DFT results

Task: estimate the revPBE result for ordered Ge1.5Si1.5N4 (P-6) ((0001)-plane biaxial strain: +1.6%).
Answer: computed smallest valence-to-conduction band gap at the same k-point 3.071 eV

Q: What does HSE06@PBE give for ordered AlP0.8As0.2 (I-4) ((001)-plane biaxial strain: -3%)?
A: The computed band gap is 1.97 eV.

Q: What does MACE-MPA-0 (machine-learned potential) give for SnCO4 (C2/m)?
A: The volume is 14.1 Å3/atom.

Q: What does r2SCAN give for ordered Ge0.5Si0.5O2 (P2) (-0.5% [001] uniaxial strain)?
A: The first-shell O bond distance (max.) is 1.742 Å and the strain averaged over the two transverse directions is 0.100 %.

Q: What does MACE-MPA-0 (machine-learned potential) give for Cu2NiCo (R-3m)?
A: The lowest zone-center optical phonon frequency (negative if imaginary) is 87.04 cm^-1.

Q: What does MS2 give for Ir3Ta (Pm-3m) (same cell size and shape as CrIr3)?
A: The mean density of states in a window of roughly ±0.2 eV centred on E_F is 0.292 states/eV per atom and the average Fermi velocity is 7.104 10⁵ m/s.

Task: estimate the GFN1-xTB (tight binding) result for In6P5As (C222) (-2.4% biaxial strain in the (001) plane).
Answer: E_strained − E_unstrained 7.176 meV atom⁻¹ and mean biaxial stress (tension positive) -1.819 GPa

Experimentally, SiC (F-43m) has a band gap of 2.4 eV (beta).
Q: What does HSE06@PBE give for 3C-SiC (F-43m)?
A: The computed band gap is 2.26 eV.